{"compound": "SrRu3O9", "space_group": "P21/m", "system": "T/K = 300", "method": "r2SCAN", "phonon thermal conductivity along the a axis [W/m·K]": 5.5, "b-axis lattice thermal conductivity [W/m·K]": 9.4, "κ_ph ∥ c [W/m·K]": 5.5}
{"compound": "SnTeSe4", "space_group": "P2/m", "system": "T/K = 600", "method": "r2SCAN+rVV10", "lattice contribution to the thermal conductivity [W/m·K]": 1.9, "lattice thermal conductivity without isotope scattering [W/m·K]": 1.9, "phonon thermal conductivity for a grain size of 100 nm [W/m·K]": 1.5, "thermal diffusivity α (lattice only) [mm²/s]": 1.3, "ρc_v [MJ/(m³ K)]": 1.51, "specific-heat-weighted anharmonic phonon linewidth in percent of frequency": 6.2}
{"compound": "YP5O14", "space_group": "C2/c", "system": "T/K = 300", "method": "r2SCAN", "phonon thermal conductivity along the a axis [W/m·K]": 1.6, "b-axis lattice thermal conductivity [W/m·K]": 1.6, "κ_ph ∥ c [W/m·K]": 1.7}
{"compound": "BaAgN", "space_group": "C2/m", "system": "T/K = 300", "method": "r2SCAN+rVV10", "remark": "metallic, and in good metals electrons carry most of the heat; the lattice part leaves out scattering by electrons, so may be too high", "phonon thermal conductivity along the a axis [W/m·K]": 1.6, "b-axis lattice thermal conductivity [W/m·K]": 1.1, "κ_ph ∥ c [W/m·K]": 0.96}
{"compound": "Cs2Zr(IO3)6", "space_group": "R-3", "system": "at 300 K", "method": "r2SCAN", "lattice contribution to the thermal conductivity [W/m·K]": 1.0, "lattice thermal conductivity without isotope scattering [W/m·K]": 1.0, "phonon thermal conductivity for a grain size of 100 nm [W/m·K]": 0.88, "thermal diffusivity α (lattice only) [mm²/s]": 0.55, "ρc_v [MJ/(m³ K)]": 1.84, "specific-heat-weighted anharmonic phonon linewidth in percent of frequency": 3.8}
{"compound": "BaCaCoN2", "space_group": "C2/m", "system": "T/K = 300", "method": "r2SCAN", "phonon thermal conductivity along the a axis [W/m·K]": 6.0, "b-axis lattice thermal conductivity [W/m·K]": 5.0, "κ_ph ∥ c [W/m·K]": 4.4}
{"compound": "RbLaF4", "space_group": "Pnma", "system": "at 300 K", "method": "r2SCAN", "phonon thermal conductivity along the a axis [W/m·K]": 2.0, "b-axis lattice thermal conductivity [W/m·K]": 2.8, "κ_ph ∥ c [W/m·K]": 1.4}
{"compound": "SrMg3TiN4", "space_group": "Cm", "system": "T/K = 300", "method": "r2SCAN", "lattice contribution to the thermal conductivity [W/m·K]": 8.9, "lattice thermal conductivity without isotope scattering [W/m·K]": 9.1, "phonon thermal conductivity for a grain size of 100 nm [W/m·K]": 6.0, "thermal diffusivity α (lattice only) [mm²/s]": 3.8, "ρc_v [MJ/(m³ K)]": 2.32, "specific-heat-weighted anharmonic phonon linewidth in percent of frequency": 1.1}
{"compound": "Ca4IrO6", "space_group": "R-3c", "system": "T/K = 300", "method": "r2SCAN", "phonon thermal conductivity along the a axis [W/m·K]": 3.1, "b-axis lattice thermal conductivity [W/m·K]": 3.1, "κ_ph ∥ c [W/m·K]": 5.6}
{"compound": "ZrGeO4", "space_group": "I41/amd", "system": "T/K = 300", "method": "r2SCAN", "phonon thermal conductivity along the a axis [W/m·K]": 13, "b-axis lattice thermal conductivity [W/m·K]": 13, "κ_ph ∥ c [W/m·K]": 16}
{"compound": "HoMnO3", "space_group": "Pnma", "system": "at 600 K", "method": "r2SCAN+U", "lattice contribution to the thermal conductivity [W/m·K]": 2.9, "lattice thermal conductivity without isotope scattering [W/m·K]": 2.9, "phonon thermal conductivity for a grain size of 100 nm [W/m·K]": 2.5, "thermal diffusivity α (lattice only) [mm²/s]": 0.83, "ρc_v [MJ/(m³ K)]": 3.46, "specific-heat-weighted anharmonic phonon linewidth in percent of frequency": 4.3}
{"compound": "LiAgGa2Te4", "space_group": "I-4", "system": "T/K = 300", "method": "r2SCAN+rVV10", "phonon thermal conductivity along the a axis [W/m·K]": 2.5, "b-axis lattice thermal conductivity [W/m·K]": 2.5, "κ_ph ∥ c [W/m·K]": 2.4}
{"compound": "Al6Ge5", "space_group": "R-3c", "system": "T/K = 600", "method": "r2SCAN", "lattice contribution to the thermal conductivity [W/m·K]": 3.0, "lattice thermal conductivity without isotope scattering [W/m·K]": 3.1, "phonon thermal conductivity for a grain size of 100 nm [W/m·K]": 1.8, "thermal diffusivity α (lattice only) [mm²/s]": 1.5, "ρc_v [MJ/(m³ K)]": 2.01, "specific-heat-weighted anharmonic phonon linewidth in percent of frequency": 4.3}
{"compound": "CaCuMg30O32", "space_group": "P4/mmm", "system": "at 600 K", "method": "r2SCAN", "phonon thermal conductivity along the a axis [W/m·K]": 12, "b-axis lattice thermal conductivity [W/m·K]": 12, "κ_ph ∥ c [W/m·K]": 13}
{"compound": "K4Hf5O12", "space_group": "P-3m1", "system": "T/K = 300", "method": "r2SCAN", "phonon thermal conductivity along the a axis [W/m·K]": 4.5, "b-axis lattice thermal conductivity [W/m·K]": 4.5, "κ_ph ∥ c [W/m·K]": 3.1}
{"compound": "Ba2LaAsO6", "space_group": "Fm-3m", "system": "T/K = 300", "method": "r2SCAN", "lattice contribution to the thermal conductivity [W/m·K]": 4.3, "lattice thermal conductivity without isotope scattering [W/m·K]": 4.3, "phonon thermal conductivity for a grain size of 100 nm [W/m·K]": 3.5, "thermal diffusivity α (lattice only) [mm²/s]": 1.9, "ρc_v [MJ/(m³ K)]": 2.28, "specific-heat-weighted anharmonic phonon linewidth in percent of frequency": 1.9}